Calculated properties

bare Ru(0001), reaction HfCl4 → HfCl3* + Cl* at a full inhibitor layer of 1,2,4-triazole (bound by triazole → C2H3N3*; 3.8 per nm²), less one molecule per cell,, 1.57 nm² cell by r2SCAN+rVV10 (remark: not checked against measurements; the inhibitors move aside, over an unknown barrier) => reaction energy (from the separated reactants to the adsorbed products) -3.25 eV
elementary step MoHOF3* + * → MoOF3* + H* on Mo(110) by r2SCAN+rVV10//rev-vdW-DF2 (remark: this method puts whole depositions too far uphill) => reaction energy (each species adsorbed separately) -0.68 eV